the elementary step CH2CC* + * → CHCC* + H* on Mo(111) was studied in harmonic transition-state theory on optB88-vdW//rev-vdW-DF2 (remark: the same calculation in rev-vdW-DF2 missed its lab check on barriers), where its log10 of the forward rate constant in s⁻¹ at 200 °C equals 6.1, its log10 of the forward rate constant in s⁻¹ at 300 °C equals 7.4, its log10 of the forward rate constant in s⁻¹ at 400 °C equals 8.2 and its log10 of the site-normalized backward rate constant in s⁻¹ at unit coverages, 300 °C equals 6.0.

Within harmonic transition-state theory on optB88-vdW//rev-vdW-DF2, the CHCHCHCCHCHC + O → CCHCHCCHCHC + OH reaction with all species adsorbed on Rh(211) (remark: the same calculation in rev-vdW-DF2 missed its lab check on barriers) is found to have a log₁₀(k_1/s⁻¹), forward step, per site with θ = 1 for each adsorbed reactant, T = 200 °C of -1.6, a log₁₀(k_1/s⁻¹), forward step, per site with θ = 1 for each adsorbed reactant, T = 300 °C of 1.0, a log₁₀(k_1/s⁻¹), forward step, per site with θ = 1 for each adsorbed reactant, T = 400 °C of 2.7 and a log10 of the site-normalized backward rate constant in s⁻¹ at unit coverages, 300 °C of -5.0.

Within harmonic transition-state theory on RPBE//rev-vdW-DF2, the elementary step CH3CH2I* + * → C2H5* + I* on Ru(0001) (remark: further bonds break past the saddle) is found to have a log10 of the forward rate constant in s⁻¹ at 200 °C of 12.0, a log10 of the forward rate constant in s⁻¹ at 300 °C of 12.2, a log10 of the forward rate constant in s⁻¹ at 400 °C of 12.4, a log10 of the site-normalized backward rate constant in s⁻¹ at unit coverages, 300 °C of 0.9 and a log₁₀ of the surface reaction probability per collision from the gas phase at 300 °C of -0.6.

Within harmonic transition-state theory on rev-vdW-DF2, the elementary step SiHF* + * → SiF* + H* on Ir(211) (remark: this method missed its lab check on barriers; the saddle is mainly another motion than the bond's breaking) is found to have a log10 of the forward rate constant in s⁻¹ at 200 °C of 11.8, a log10 of the forward rate constant in s⁻¹ at 300 °C of 11.9, a log10 of the forward rate constant in s⁻¹ at 400 °C of 12.0 and a log10 of the site-normalized backward rate constant in s⁻¹ at unit coverages, 300 °C of -2.0.

the reaction Si3H8* → SiH3SiH2* + SiH3* on Si-terminated tetragonal MoSi2(112) precovered with 16.9 Si per nm² (simulation cell of 1.24 nm² in the surface plane) was studied in harmonic transition-state theory on rev-vdW-DF2 (remark: this method missed its lab check on clean surfaces' barriers; the surface itself rearranges; the layer rearranges into a lower form than its reference; the layer has a lower arrangement that the search missed; counts from the reactant's rearranged layer), where its log10 of the forward rate constant in s⁻¹ at 200 °C equals 4.6, its log10 of the forward rate constant in s⁻¹ at 300 °C equals 6.0, its log10 of the forward rate constant in s⁻¹ at 400 °C equals 6.9 and its log10 of the site-normalized backward rate constant in s⁻¹ at unit coverages, 300 °C equals -6.0.

Within harmonic transition-state theory on rev-vdW-DF2, Al(C2H5)3* + NiCl2* -> Al(C2H5)3Cl* + NiCl* on Al/Ni-terminated NiAl (110) (remark: this method missed its lab check on barriers; the saddle is only one stage's, and another may be higher; DFT didn't follow the whole path) is found to have a log₁₀(k_1/s⁻¹), forward step, per site with θ = 1 for each adsorbed reactant, T = 200 °C of 4.7, a log₁₀(k_1/s⁻¹), forward step, per site with θ = 1 for each adsorbed reactant, T = 300 °C of 6.4, a log₁₀(k_1/s⁻¹), forward step, per site with θ = 1 for each adsorbed reactant, T = 400 °C of 7.6 and a log10 of the site-normalized backward rate constant in s⁻¹ at unit coverages, 300 °C of 9.2.

the dissociation of adsorbed Mo(NH2)I4 into adsorbed Mo(NH2)I3 and I on Mo/N-terminated β-Mo2N(001) was studied in harmonic transition-state theory on r2SCAN+rVV10//rev-vdW-DF2 (remark: the same calculation in rev-vdW-DF2 missed its lab check on barriers; may include the slab's own magnetism; no saddle, as the path falls straight to the products), where its log10 of the forward rate constant in s⁻¹ at 200 °C equals 13.0, its log10 of the forward rate constant in s⁻¹ at 300 °C equals 13.1 and its log10 of the forward rate constant in s⁻¹ at 400 °C equals 13.1.

the conversion of H2O* + O* to 2 OH* on the Al-terminated RuAl(100) slab was studied in harmonic transition-state theory on optB88-vdW//rev-vdW-DF2 (remark: the same calculation in rev-vdW-DF2 missed its lab check on barriers; no saddle, as the path falls straight to the products), where its log₁₀(k_1/s⁻¹), forward step, per site with θ = 1 for each adsorbed reactant, T = 200 °C equals 13.0, its log₁₀(k_1/s⁻¹), forward step, per site with θ = 1 for each adsorbed reactant, T = 300 °C equals 13.1, its log₁₀(k_1/s⁻¹), forward step, per site with θ = 1 for each adsorbed reactant, T = 400 °C equals 13.1 and its log10 of the site-normalized backward rate constant in s⁻¹ at unit coverages, 300 °C equals 4.7.

the surface reaction Ti(CH3)2* + H* → Ti(CH3)* + CH4* on the Si-terminated (111) surface of C54 TiSi2 was studied in harmonic transition-state theory on optB88-vdW//rev-vdW-DF2 (remark: the same calculation in rev-vdW-DF2 missed its lab check on barriers; a lower path, on which other bonds change too, may exist), where its log₁₀(k_1/s⁻¹), forward step, per site with θ = 1 for each adsorbed reactant, T = 200 °C equals 4.3, its log₁₀(k_1/s⁻¹), forward step, per site with θ = 1 for each adsorbed reactant, T = 300 °C equals 5.9, its log₁₀(k_1/s⁻¹), forward step, per site with θ = 1 for each adsorbed reactant, T = 400 °C equals 7.1 and its log10 of the site-normalized backward rate constant in s⁻¹ at unit coverages, 300 °C equals -1.5.